{"compound": "Ge2 Ta1 Ti3", "space_group": "P2/m, no. 10", "method": "r2SCAN", "density of states within about 0.4 eV of the Fermi level [states/eV per atom]": 0.717, "highest zone-centre vibration of the computed cell [cm⁻¹]": 324.5}
{"compound": "perovskite Ti₃AlC", "method": "WC", "density of states within about 0.4 eV of the Fermi level [states/eV per atom]": 0.683}
{"compound": "Au1 Ni1 O2", "space_group": "R3̄m, no. 166", "method": "r2SCAN", "density of states within about 0.4 eV of the Fermi level [states/eV per atom]": 0.451, "spin polarisation near the Fermi level [%]": 68.92, "highest zone-centre vibration of the computed cell [cm⁻¹]": 601.7, "largest spin moment on one atom [μB]": 1.151}
{"compound": "Pt1 Rh1 V1 Zn1", "space_group": "I4̄m2, no. 119", "method": "AM05", "density of states within about 0.4 eV of the Fermi level [states/eV per atom]": 0.932, "spin polarisation near the Fermi level [%]": 19.01, "largest spin moment on one atom [μB]": 0.261}
{"compound": "W2InGaO8", "space_group": "Imm2", "system": "at 4.5 GPa", "method": "r2SCAN-L", "density of states within about 0.4 eV of the Fermi level [states/eV per atom]": 0.449}
{"compound": "rock-salt ZrC", "method": "r2SCAN+rVV10", "density of states within about 0.4 eV of the Fermi level [states/eV per atom]": 0.135}
{"compound": "Ge3 Sc2 Se1 Te5", "space_group": "R3m, no. 160", "method": "r2SCAN+rVV10", "density of states within about 0.4 eV of the Fermi level [states/eV per atom]": 0.195}
{"compound": "Ba3Lu2O7", "space_group": "I4/mmm", "system": "at 12 GPa", "method": "HSE06", "density of states within about 0.4 eV of the Fermi level [states/eV per atom]": 0.494}
{"compound": "Ir1 Rh2 Ta3 Zr6", "space_group": "Cmmm, no. 65", "method": "r2SCAN+D3(BJ)", "density of states within about 0.4 eV of the Fermi level [states/eV per atom]": 0.823, "energy of mixing from Zr2TaRh and Zr2TaIr in the P4/mmm structure [meV/atom]": -4.809}
{"compound": "N3 P1 Zr4", "space_group": "Pm3̄m, no. 221", "method": "LDA", "density of states within about 0.4 eV of the Fermi level [states/eV per atom]": 0.361, "shear modulus (Hill average) [GPa]": 138.8, "Young's modulus (Hill average) [GPa]": 346.0, "highest zone-centre vibration of the computed cell [cm⁻¹]": 548.3, "energy of mixing from ZrP and ZrN in the Fm-3m structure [meV/atom]": 347.2, "Poisson's ratio (Hill average)": 0.247}
{"compound": "Ca2 Cu2 Ga1", "space_group": "C2/m, no. 12", "method": "HSE12s", "density of states within about 0.4 eV of the Fermi level [states/eV per atom]": 0.380}
{"compound": "Ag1 In1 La6 Zn4", "space_group": "I4/mmm, no. 139", "method": "vdW-DF2", "density of states within about 0.4 eV of the Fermi level [states/eV per atom]": 1.115}
{"compound": "Ca3 Ga2 Pb6 Sr1", "space_group": "R3m, no. 160", "system": "in the SrCa₃Mg₆Ga₂ lattice", "method": "HSE06", "remark": "doubtful", "density of states within about 0.4 eV of the Fermi level [states/eV per atom]": 0.408}
{"compound": "TiTaWAl", "space_group": "P4mm", "method": "HSE12s+SOC", "density of states within about 0.4 eV of the Fermi level [states/eV per atom]": 0.420}
{"compound": "Cu4 La1 Si4 Sr1", "space_group": "Cmmm, no. 65", "method": "PBEsol", "density of states within about 0.4 eV of the Fermi level [states/eV per atom]": 0.328, "shear modulus (Hill average) [GPa]": 66.09, "Young's modulus (Hill average) [GPa]": 164.2, "highest zone-centre vibration of the computed cell [cm⁻¹]": 370.0, "Poisson's ratio (Hill average)": 0.243, "longitudinal speed of sound in a polycrystal [km/s]": 5.747}
{"compound": "Pb3 Si11", "space_group": "I4̄m2, no. 119", "method": "LDA", "density of states within about 0.4 eV of the Fermi level [states/eV per atom]": 0.117}
{"compound": "Mg3WP3", "space_group": "Cmcm", "method": "r2SCAN", "density of states within about 0.4 eV of the Fermi level [states/eV per atom]": 0.281}
{"compound": "Ag4 Cu4 Ge1", "space_group": "I4/mmm, no. 139", "method": "optB88-vdW", "density of states within about 0.4 eV of the Fermi level [states/eV per atom]": 0.283}
{"compound": "Hg1 Pb3 Sn2 Te6", "space_group": "Amm2, no. 38", "method": "r2SCAN+SOC", "density of states within about 0.4 eV of the Fermi level [states/eV per atom]": 0.261}
{"compound": "BaRh2GaP", "space_group": "Fmm2", "method": "PBEsol", "density of states within about 0.4 eV of the Fermi level [states/eV per atom]": 0.305, "highest zone-centre vibration of the computed cell [cm⁻¹]": 378.5}
{"compound": "Nb3WO8", "space_group": "Pm-3m", "system": "+2.4% uniaxial strain along [111], other dimensions held", "method": "LDA", "density of states within about 0.4 eV of the Fermi level [states/eV per atom]": 1.044, "energy relative to the unstrained cell [meV/atom]": 6.517, "uniaxial stress, positive in tension [GPa]": 8.917}
{"compound": "Fe2 Ga2 Si1", "space_group": "C2/m, no. 12", "method": "r2SCAN", "remark": "doubtful: two programs disagree under PBEsol", "density of states within about 0.4 eV of the Fermi level [states/eV per atom]": 0.912}
{"compound": "Al5 As4 N1", "space_group": "Imm2, no. 44", "method": "vdW-DF-C09", "density of states within about 0.4 eV of the Fermi level [states/eV per atom]": 0.034}
{"compound": "C4 Cr3 Nb1", "space_group": "Pm3̄m, no. 221", "method": "HSE06", "density of states within about 0.4 eV of the Fermi level [states/eV per atom]": 0.240, "spin polarisation near the Fermi level [%]": 75.93, "shear modulus (Hill average) [GPa]": 158.1, "Young's modulus (Hill average) [GPa]": 394.5, "highest zone-centre vibration of the computed cell [cm⁻¹]": 656.8, "largest spin moment on one atom [μB]": 2.497}